DFT results

Crystal & Symmetry & Functional & Result \\
\hline
Hf$_{2}$Ni$_{6}$Ge & P$\bar{3}$m1 & r²SCAN & average Hf Bader charge 1.71 e; average Ni Bader charge -0.54 e; average Ge Bader charge -0.21 e \\
BaLaMn$_{2}$O$_{5}$ & P4/mmm & r²SCAN+U & Mn–O nearest-neighbor distance 2.00 Å; La–O nearest-neighbor distance 2.53 Å; Ba–O nearest-neighbor distance 2.83 Å \\
YbAuCd & Pnma & r²SCAN & real part of the relative permittivity at 633 nm -11; imaginary relative permittivity (2nk) at 633 nm 15 \\
chromium(II) orthophosphate & P2$_{1}$/c & r²SCAN+U & elastic tensor component C$_{44}$ 33.5 GPa; elastic tensor component C$_{55}$ 29.2 GPa; elastic tensor component C$_{66}$ 60.9 GPa; elastic tensor component C$_{15}$ 1.0 GPa; elastic tensor component C$_{25}$ -1.1 GPa; elastic tensor component C$_{35}$ 11.8 GPa \\
Ba$_{8}$P$_{3}$NBr$_{4}$ & R$\bar{3}$m & r²SCAN + spin-orbit coupling & electronic band gap at the r2SCAN+SOC level 1.25 eV \\
magnesium cobalt diphosphate & P2$_{1}$/c & r²SCAN+U & m$_{e}$* (DOS) 27 m₀; effective DOS N$_{c}$ (T = 300 K) 3.5e+21 cm^-3; energy offset of the next same-spin conduction band 0.09 eV; m*$_{DOS}$,h 17 m₀; effective density of states in the valence band at 300 K 1.8e+21 cm^-3; energy offset ΔE to the next same-spin valence band 0.10 eV \\
Ca$_{2}$MgSn$_{2}$ & P4/mbm & r²SCAN & average Ca Bader charge 1.35 e; average Mg Bader charge 1.22 e; average Sn Bader charge -1.96 e \\
Ba$_{4}$IrSe & C2/m & r²SCAN+rVV10 & DOS at E$_{F}$ 0.51 per eV per atom \\
Ti2Ta3W & P-1 & r²SCAN & EFG tensor eigenvalue V$_{zz}$ for W 2.66 ×10²¹ V/m²; W quadrupolar asymmetry parameter η$_{Q}$ 0.87 \\
Rh$_{2}$SnP & P2$_{1}$/c & r²SCAN & Rh–P nearest-neighbor distance 2.32 Å; Rh–Sn nearest-neighbor distance 2.63 Å \\
La$_{2}$ReO$_{5}$ & I4/m & r²SCAN & absolute value of eQV_zz/h at the rhenium nucleus 2411 MHz; highest nuclear quadrupole resonance frequency of rhenium 723 MHz \\
La$_{2}$Mg$_{3}$ & P4/mmm & r²SCAN & nearest-neighbour spacing d(Mg–Mg) 3.21 Å; La–Mg nearest-neighbor distance 3.41 Å \\